Calculated properties

Compound, Symmetry, System, Method, Remark, Result, measured
tetragonal Cl6K2Sn, -, -, PBE0@PBE, -, calculated band gap 4.83 eV, -
AgI2Tl, I4/mcm, "biaxially strained by +1% in the (001) plane, cell otherwise fixed", PBEsol, -, "energy relative to the unstrained cell 0.952 meV/atom; mean in-plane stress, positive in tension 0.480 GPa", -
O5TiW, I4mm, -, PBEsol, -, volume 17.4 Å³ per atom, -
Ga2GeTe4, I-4m2, -, SCAN, -, density of states within about 0.2 eV of the Fermi level 0.503 states/eV per atom, -
SnSiO4, C2/m, -, PBEsol, -, formation energy -2.14 eV per atom, -
Al2BGaN4, P-6m2, at p = 4 GPa, PBE+D3(BJ), -, change in volume -8.989 %, -
Co3NiSi8, Pm-3m, at 16 GPa, PBE, -, density of states within about 0.4 eV of the Fermi level 0.273 states/eV per atom, -
ordered Hf0.75Zr0.25O2, P-1, -, PBEsol0, doubtful: it includes the strain energy of another functional's geometry, energy relative to the I-42m order -0.060 meV/atom, -
Cd2S7SeZn6, Cm, "biaxially strained by +1.5% in the (010) plane, cell otherwise fixed", PBEsol, -, electron effective mass 0.14 electron masses, -
monoclinic CNa2O3, -, -1.5% biaxial strain parallel to (001), PBEsol+D3(BJ), doubtful, hole mass (harmonic mean over directions) 2.664 m_e, -
Pb2SbBr, P3m1, on the lattice of Pb2SbI, PBE, -, elastic constant C11 27.84 GPa; elastic constant C12 9.52 GPa; elastic constant C13 3.32 GPa; elastic constant C33 -0.46 GPa; elastic constant C44 -0.11 GPa, -
Al4TiW, Amm2, -, PBE, -, density of states within about 0.2 eV of the Fermi level 0.620 states/eV per atom, -
Au3Be3HgMn, R3, -1.5% biaxial strain parallel to (0001), PET-OMat-S (machine-learned potential), -, volume 14.4 Å³ per atom, -
trigonal Se, -, -0.5% biaxial strain parallel to (0001), r2SCAN+D3(BJ), doubtful, lattice constant a 4.295 Å, "unstrained Se (trigonal (A8), P3121): a = 4.364, c = 4.959 Å"
Cl3CsMn, R3m, -, PW91, -, largest spin moment on one atom 4.275 μB, -
antiperovskite Ca3OSn, -, "+2.25% [001] uniaxial strain, lateral dimensions fixed", r2SCAN+rVV10, -, "energy relative to the unstrained cell 4.422 meV/atom; uniaxial stress, positive in tension 2.592 GPa", -